rhombohedral ZnNiO2 in R-3m, (10-14) facet, ZnNiO2-terminated, with ZnNiO2 beneath, from the bulk band edges / r²SCAN+U / E_vac − E_CBM: 2.81 eV
orthorhombic CsLa2CuSe4 in Cmcm, (001) facet, terminated by half a layer of CsCuSe, with Se beneath, from the bulk band edges / r²SCAN+rVV10 / IP: 4.47 eV
X2-Y2SiO5, Si-site vacancy, in the growth regime where the defect forms most readily / r²SCAN with HSE06 band edges / formation energy in the -2 charge state with the Fermi level at the valence band maximum: 10.82 eV / formation energy in the -3 charge state with the Fermi level at the valence band maximum: 14.21 eV / formation energy in the -4 charge state with the Fermi level at the valence band maximum: 17.34 eV
triclinic InGa3O6 in P-1, (011) facet, Ga-terminated, with O beneath, from the bulk band edges / HSE / IP: 9.10 eV
beta-ZnP2 in P21/c, neutral Zn vacancy, site 4e at 0.08 0.25 0.39, Zn-rich / r²SCAN / defect formation energy (no ionic relaxation): 2.99 eV / change in total magnetic moment: 0.0 μB
orthorhombic Mg8B5N10I in Imma, I antisite on the N site, 16j, frac. coords. 0.14 0.12 0.1 / r²SCAN with HSE06 band edges (remark: further charges may be stable) / (2+/0) transition level above the valence band: 1.09 eV / (2+/0) transition level below the conduction band: 2.84 eV
zinc-blende GaAs, vacancy-mediated Si diffusion on the Ga sublattice, -2 charge state / HSE (remark: this method missed its lab check) / ΔEm for three-dimensional migration: 2.57 eV
double perovskite Sr2GdRuO6, (10-1) facet, O-terminated, with O and O beneath, from the bulk band edges / r²SCAN / E_vac − E_CBM: 4.10 eV
B-Ta2O5 in C2/c, S on O's site, site 8f at 0.11 0.45 0.97 / r²SCAN with HSE06 band edges (remark: further charges may be stable) / zero-phonon line energy E_ZPL for capture of an electron by the defect with charge +1: 2.46 eV / reorganization energy for electron capture by the q = +1 defect: 0.99 eV / mean phonon energy ħω for electron capture at q = +1: 54 meV / lower bound to the Huang-Rhys S factor for electron capture at a centre in charge state +1: 18.5 / classical barrier height Eb for radiationless electron capture at defect charge +1: 0.54 eV / peak emission energy Eem for electron capture at charge +1 (if radiative): 1.47 eV
monoclinic BaVO2(PO4) in P21/c, (010) facet, O-terminated, with Ba beneath / r²SCAN / surface energy γ: 0.57 J m⁻²
trigonal SrAl2H2 in P-3m1, (10-11) facet, H-terminated, with H beneath and, on the other side, Al-terminated, with Sr beneath / r²SCAN / surface energy averaged over both terminations: 0.85 J m⁻² / mean tensile surface stress τ (in-plane average): 0.7 N/m
alpha-quartz SiO2 in P3221, O–C complex (O(i)–C(Si)) / r²SCAN / metastable acceptor ionization energy (0/-): 3.89 eV
Sr3V0.5Mn1.5O7 in I4/mmm, randomly mixed alloy / r²SCAN+U / heat of mixing: -11.2 meV atom⁻¹ / interaction parameter Ω: -0.359 eV per shared site / density: 5.40 g/cm³ / unit-cell volume increase over the Vegard value: 1.5 %
4H-SiC in P63mc, P–O complex (P(C)–O(C)) / HSE (remark: shallow levels aren't counted) / upper limit of the stable charge-state range: 3 e / lower limit of the stable charge-state range: 1 e
T-YTaO4 in I41/a, F-for-O substitution / r²SCAN with HSE06 band edges / (+/0) donor level above the valence band: 4.92 eV / donor ionization energy (+/0): 1.13 eV
monoclinic TeSeO4 in Cc, N-for-O substitution, 4a (0.19, 0.39, 0.18) / r²SCAN with HSE06 band edges (remark: further charges may be stable) / PL FWHM (300 K, electron capture, initial charge 0): 0.62 eV
cubic Ag3TaTe4 in P-43m, (100) facet, terminated by half a layer of Ag, with 2 Te beneath / r²SCAN+rVV10 / calculated Eg(surface): 1.27 eV
tetragonal Sc2MgZr in P4/mmm, (100) facet, terminated by half a layer of MgZr, with 2 Sc beneath / r²SCAN / average surface stress (fxx + fyy)/2 (positive in tension): 1.1 N/m
Ge-I, Sn–Sb complex (Sn(Ge)–Sb(Ge)) / HSE / spin magnetic moment in the +1 charge state: 0 μB
orthorhombic W3O7(PO4) in P212121, (100) facet, terminated by 4 O (out of 6 O), with 2 O (out of 6 O) and O beneath / r²SCAN / average surface stress (fxx + fyy)/2 (positive in tension): 0.1 N/m
CaCuO2 in Cmmm, (111) surface, ending in O over CaCu, O and CaCu, from the bulk band edges / r²SCAN / IP: 4.69 eV
diamond cubic Si, H–P complex (H(i)–P(Si)) / r²SCAN / E_bind for P(Si)⁺ + H(i)⁺ -> (P(Si)-H(i))²⁺ (positive if bound): -0.35 eV / E_bind for P(Si)⁺ + H(i)⁻ -> (P(Si)-H(i))⁰ (positive if bound): 0.90 eV
monoclinic Mg3TeSe2 in Cc / r²SCAN+rVV10 / ΔEf: -1.30 eV atom⁻¹
paraelectric BaAl2O4, (0001) facet, Al-terminated, with 3 O beneath, from the bulk band edges / r²SCAN / IP: 6.34 eV
orthorhombic Nb2O2(SO4)3 in Pna21, C-for-O substitution, 4a (0.21, 0.47, 0.04) / r²SCAN with HSE06 band edges / (-/2-) double acceptor level above the valence band: 4.53 eV / (-/2-) double acceptor level below the conduction band: 0.22 eV
orthorhombic CdSb2 in Pna21, (010) facet, Sb-terminated, with Cd beneath / r²SCAN+rVV10 / outward shift δz of outer Sb atoms with respect to mid-slab: -0.87 angstrom
cubic Y2(CO3)3 in I213, Cl-for-O substitution, 12b (0.48, 0, 0.25) / r²SCAN with HSE06 band edges (remark: further charges may be stable) / number of singly occupied orbitals in the +1 charge state: 0.00 / number of singly occupied orbitals in the 0 charge state: 1 / number of singly occupied orbitals in the -1 charge state: 0.00
orthorhombic Sr2ScGaTe5 in Cmc21, (100) facet, Sr2ScGaTe5-terminated, with Sr2ScGaTe5 beneath, from the bulk band edges / r²SCAN+rVV10 / E_vac − E_CBM: 3.89 eV
hexagonal PrCd2 in P6/mmm, neutral Pr-site vacancy, Pr-rich conditions / r²SCAN / defect formation energy (no ionic relaxation): 2.27 eV
tetragonal Li2CN2 in I4/mmm, Pr-for-Li substitution, in the growth regime where the defect forms most readily / r²SCAN with HSE06 band edges / midgap formation energy: 3.80 eV
orthorhombic Sc5Ag4Si6 in Immm, (001) facet, Sc-terminated, with 2 Ag beneath / r²SCAN / surface energy γ: 1.41 J m⁻²
β-V2O5 in P21/m, (001) surface, ending in half a plane of O over O / r²SCAN+rVV10 / energy per unit area to cleave the crystal: 25.5 meV Å⁻² / average surface stress (fxx + fyy)/2 (positive in tension): 0.2 N/m